[rVV10] trigonal PtSn2Ti2S10 (space group P-3m1): atomic volume = 21.2 Å^3/atom
[PET-MAD-S 1.6 (machine-learned potential)] orthorhombic Li2KF3 (space group Immm): atomic volume = 11.4 Å^3/atom